Simulation summary

DFT-r2SCAN gives Ni2TeY5 (I4/mcm) a number of electrons outside the atoms per formula unit of 0.14.
DFT-r2SCAN predicts that the 197Au Mössbauer spectrum of Cu3AuGe (Cmcm) has a quadrupole splitting ΔE_Q of Au of 1.08 mm/s, an electric field gradient V_zz at Au of 9.00 ×10²¹ V/m² and a (V_xx − V_yy)/V_zz at the Au site of 0.92.